Simulation summary

* Zr3Ni (I-42m), (112) surface: r2SCAN specific surface energy 1.71 J m-2
* Ca8Ga12O25(O2) (R3m, #160), (10-10) slab: r2SCAN specific surface energy 1.14 J m-2
* Ir8Pt2Be3Ga7 (P4mm), (101) surface: r2SCAN specific surface energy 1.68 J m-2
* Na4Li3Ba8AgTe8F8 (P-42m, #111), (113) slab: r2SCAN+rVV10 specific surface energy 0.55 J m-2